Task: estimate the HSE06 ΔSCF on r²SCAN+rVV10 geometries result for a C atom (in C6H6N; bonded to H and 2 C; one of 5 alike) of the adsorbed product of the step OH* + aniline → NHPh* + H2O on hydroxylated anatase TiO2(001) at a terminal OH coverage of 4.7 nm⁻² (coverage 0.78 per nm²) (remark: the real surface's full reconstruction is left out; the product may have lower forms).
Answer: C 1s binding energy (referenced to the vacuum level of the adsorbate-free surface, calibrated to one measured line) 289.32 eV

Q: What does HSE06 give for diffusion of interstitial Br in o-HfO2 (Pca21, no. 29) (path: the lowest for long-range travel along one line, charge +1) (remark: a rival form or path lies close; not checked against measurements)?
A: The migration volume (positive if pressure raises the barrier) is -1.8 Å3, the rate of change of the diffusion barrier with equibiaxial tensile strain in the (001) plane is 115 meV/% and the slope of the hopping barrier versus tensile strain for uniaxial loading along [100] is 60 meV/%.

Task: estimate the rev-vdW-DF2 result for the reaction Rh(EtCp)(cod)(g) + 30 H2O(g) → Rh(s) + 15 CO2(g) + 81/2 H2(g) (cod: 1,5-cyclooctadiene) (remark: this method missed its lab check, putting depositions too far uphill).
Answer: electronic energy change of the reaction, ΔE 14.74 eV, thermodynamic driving force as ΔG of reaction at 200 °C, each gas at 1 bar -5.23 eV, thermodynamic driving force as ΔG of reaction at 300 °C, each gas at 1 bar -7.89 eV and thermodynamic driving force as ΔG of reaction at 400 °C, each gas at 1 bar -10.66 eV

Task: estimate the harmonic transition-state theory on optB88-vdW//rev-vdW-DF2 result for the bond-breaking step that turns adsorbed CH2 into adsorbed CH plus hydrogen adatom on Al/Co-terminated CoAl(110) (remark: the same calculation in rev-vdW-DF2 missed its lab check on barriers).
Answer: 200 °C forward rate constant, log10(k/s⁻¹) 12.7, 300 °C forward rate constant, log10(k/s⁻¹) 12.8, 400 °C forward rate constant, log10(k/s⁻¹) 12.8 and lg(k_rev/s⁻¹) at 300 °C, site-normalised, unit coverages 6.9

Q: What does r²SCAN+rVV10 give for Ta_4 on single-layer MoS2 (lowest flat-lying form)?
A: The smallest Ta-Ta separation within the cluster is 2.66 Å, the min. distance to a surface sulfur atom is 2.23 Å, the net Bader charge of the cluster is 3.38 e, the cluster net spin magnetic moment from Hirshfeld analysis is 2.2 μ_B and the adhesion energy relative to the free cluster frozen in its supported geometry (positive = bound) is 8.30 eV.

Q: What does ωB97M-V/SMD//B3LYP-D4 with no outer waters and a literature proton hydration energy give for the dissociation of aqueous [PtCl2(H2O)2] into H⁺ and [PtCl2(OH)(H2O)]⁻ (remark: this method missed its lab check; the method's mean absolute error on like measurements is 4.1 log units)?
A: The acid ionization constant (pK_a) at 25 °C is 3.5 and the ΔG° of reaction at 25 °C is 19.8 kJ mol⁻¹.

Q: What does RPBE give for a regular Si-O bond near the interface of SiO2 on Si0.75Ge0.25(001) strained to Si (0.6 Å into the Si0.75Ge0.25 from interface 1, total charge 0, reaction: Si-O + H2O → Si-OH + H-O) (remark: one path at one site in one model; not checked against measurements)?
A: The energy of the reaction-path starting point relative to the neutral site and H2O at infinite separation is 0.71 eV and the TS energy referenced to the separated reactants, neutral site and gas-phase H2O is 2.25 eV.

Task: estimate the r²SCAN + Boltzmann transport with a constant mean free path result for Mg3Pt2Al (Fd-3m, no. 227) (r2SCAN structure) (remark: this method missed its lab check; the bands' parts of the mean Hall coefficient nearly cancel, so unequal scattering could change even its sign).
Answer: ordinary RH (295 K, B → 0) -0.824 ×10⁻¹⁰ m³/C

Q: What does r²SCAN+rVV10//rev-vdW-DF2 give for the reaction CH3C(CH3)N* → CH3C(CH2)N* + H* on Al-terminated θ-CuAl2(001) (remark: the same calculation in rev-vdW-DF2 missed its lab check)?
A: The activation energy (Ea) relative to the adsorbed reactant state is 1.07 eV.

Task: estimate the PBEsol result for rutile TiO2–HfO2 with (110) superlattice ordering (2 and 2 cation planes in turn, stress-free, space group P-1) (remark: not checked against measurements).
Answer: min. optical phonon freq. at Γ (48 atoms/cell, no NAC) 46 1/cm and highest Γ-point optical phonon frequency (48-atom cell, without LO-TO splitting) 827 1/cm

Task: estimate the r²SCAN+rVV10 result for one CO molecule on free-standing monolayer h-BN with a triangular nine-atom hole (six B and three N) whose 9 rim atoms each carry one H (at the transition state for passing through).
Answer: d(COM–sheet mid-plane) 0.06 Å, centre-of-mass distance from the centre of the defect measured parallel to the sheet 0.44 Å, acute angle between the line from the molecule's O to its C and the sheet's normal 29 degrees, Bader net charge Q_mol on the molecule -0.02 e, d_min(O_mol–H_sheet) 2.22 Å and d_min(C_mol–H_sheet) 2.37 Å

Q: What does rev-vdW-DF2 give for the reaction 3/2 Ru(s) + O3(g) → 3/2 RuO2(s) (remark: not checked against measurements)?
A: The electronic energy change of the reaction, ΔE is -6.59 eV, the thermodynamic driving force as ΔG of reaction at 200 °C, each gas at 1 bar is -5.51 eV, the thermodynamic driving force as ΔG of reaction at 300 °C, each gas at 1 bar is -5.30 eV and the thermodynamic driving force as ΔG of reaction at 400 °C, each gas at 1 bar is -5.09 eV.

Task: estimate the RPBE//rev-vdW-DF2 result for the elementary step CHCCCH* → 2CHC* on silicon-terminated IrSi(011) (indexed with b < a < c) (remark: the barrier may be too low, as DFT didn't follow the whole path).
Answer: activation energy (Ea) relative to the adsorbed reactant state 1.69 eV and apparent activation energy relative to the gas-phase reactant -0.31 eV

Q: What does optB88-vdW//rev-vdW-DF2 give for the reaction Ni(tmeda)* → Ni(CH3N(CH3)CH2CHN(CH3)CH3)* + H* on Al/Ni-terminated NiAl(110) (tmeda: tetramethylethylenediamine) (remark: this method puts whole depositions too far uphill)?
A: The surface reaction energy ΔE, each adsorbate in its own cell is 0.41 eV.

Task: estimate the optB88-vdW//rev-vdW-DF2 result for Pt(111) slab with a CH2CHCH2 adsorbate layer (1.29 nm² cell).
Answer: E_form per adsorbate (mean, 5.4 nm⁻², reference states CH4(g), H2(g)) 2.48 eV and E_form per adsorbate (mean, 6.2 nm⁻², reference states CH4(g), H2(g)) 2.77 eV

Q: What does r2SCAN give for crystalline germanium (Fd-3m) with 3.4×10²⁰ cm⁻³ of carbon impurities occupying 0.781% of the lattice sites (periodic array of neutral dopants, at the undoped r2SCAN lattice, no spin-orbit coupling, conduction band edge taken at L) (remark: not checked against measurements)?
A: The EV(doped) − EV(undoped) with the host cores aligned is -0.010 eV, the valence-band-edge spectral weight after doping is 98 %, the carbon character of the valence band edge is 0.6 %, the CBM energy of the doped crystal relative to the pristine CBM, after alignment at the host cores is -0.058 eV, the spectral weight PKm(k) of the conduction band edge state is 92 % and the C contribution to the conduction band minimum is 0.9 %.

Task: estimate the B2GP-PLYP-D3(BJ)//ωB97X-D3(BJ) result for the gas-phase dissociative electron attachment e⁻ + TeH(OSiMe3) → TeH + OSiMe3⁻ (remark: not checked against measurements).
Answer: 0 K thermochemical limit for the reaction -0.26 eV

Q: What does transition-state theory on HSE06-D3(BJ)//r²SCAN+rVV10 give for the reaction N-H* + SiH3Me → N-SiH2Me* + H2 (SiH3Me = methylsilane) on amorphous Si3N4 with surface densities of 4.3 NH2 and 4.3 NH per nm² (1.16 nm² cell, gas at 10 Pa) (remark: r2SCAN+rVV10 missed its lab check on sticking probabilities; its edge-sharing tetrahedra may be unusually reactive; one patch of a glass that a learned potential made; the slab has a lower form)?
A: The log10 of the site-normalized net reaction rate in s⁻¹ at 150 °C, with competing channels neglected is -11.1, the log10 of the site-normalized net reaction rate in s⁻¹ at 250 °C, with competing channels neglected is -9.2, the log10 of the site-normalized net reaction rate in s⁻¹ at 350 °C, with competing channels neglected is -7.8 and the log10 of the site-normalized net reaction rate in s⁻¹ at 450 °C, with competing channels neglected is -6.8.

Q: What does B2GP-PLYP-D3(BJ)//ωB97X-D3(BJ) give for the gas-phase dissociative ionization e⁻ + Fe(allyl) → Fe⁺ + allyl + 2 e⁻ (remark: not checked against measurements; a ground state's spin is unsure)?
A: The 0 K thermochemical limit for the reaction is 8.91 eV.

Q: What does r2SCAN give for Nb at the Cu/β-Si3N4 coincidence phase boundary, (111) plane of Cu against (0001) plane of β-Si3N4 (one solute atom per 0.50 nm², matched at 9:1 surface cells, rotated by 0°, Si3N4 strained by -0.3% and -0.3%) (remark: this method missed its lab check; an idealized interface, with no sites tried inside the Si3N4; the conductor would break within itself first; the fracture surfaces are metastable)?
A: The ΔW_sep per solute atom (Rice-Wang), solute on the Cu fracture surface, negative for embrittlement is 0.63 eV and the change in ideal work of separation per area, solute remaining on the Cu surface is 0.20 J/m2.

Q: What does LDA give for ZrO2, polar orthorhombic Pca21 structure, O sublattice 3.12% vacant with no charge compensation (stress-free, Zr32O62 cell, single domain, axis 1 the long one and 3 along the polarization as counted from fluorite) (remark: not checked against measurements)?
A: The second-order elastic constant C11 is 392 GPa, the second-order elastic constant C22 is 373 GPa, the second-order elastic constant C33 is 326 GPa, the second-order elastic constant C23 is 123 GPa, the second-order elastic constant C13 is 125 GPa and the second-order elastic constant C12 is 167 GPa.

Q: What does LAK + Landauer transport give for Si occupying the Al sublattice at the Σ9 (221)[1-10] symmetric tilt boundary of CsCl-structured RuAl (1.25 solute atoms per nm²) (remark: the same calculation in r2SCAN missed its lab check on pure metals' clean boundaries; may not be converged)?
A: The solute-induced increase in specific grain boundary resistance is -0.031 fΩ m², the specific resistance (resistance × area) is 0.870 fΩ m², the average probability of electron reflection is 54.5 % and the area-normalized Landauer conductance is 0.6265 ×10¹⁵ S/m².

Q: What does r2SCAN give for an H atom (neighbours In at 1.82 Å (which has 5 O), In at 2.06 Å (5 O); nearest O at 2.54 and 2.63 Å) at interstitial H (charge -1; as H on metal; nearest metals In at 1.8 Å, In at 2.1 Å, Ga at 3.3 Å, Zn at 3.4 Å and In at 3.6 Å) in non-crystalline In–Ga–Zn oxide with [In]:[Ga]:[Zn] = 2:2:1 (remark: such values missed their lab check, which had only other elements; a learned potential made the glass; usually not the lowest form at this charge)?
A: The ²H NMR quadrupolar coupling parameter C_Q is 0.047 MHz and the EFG tensor asymmetry is 0.48.

Task: estimate the r²SCAN+rVV10 result for monoclinic HfO2, space group P21/c, doped with neodymium (6.25% of cation sites) and containing 1.56% compensating oxygen vacancies (clamped to the polar phase's (001) plane at +2% biaxial strain, in its own lowest orientation, one quasi-random Hf30Nd2O63 cell).
Answer: average Z*_Born(Nd) 4.14 e, average Z*_Born(Hf) 5.12 e and average Z*_Born(O) -2.57 e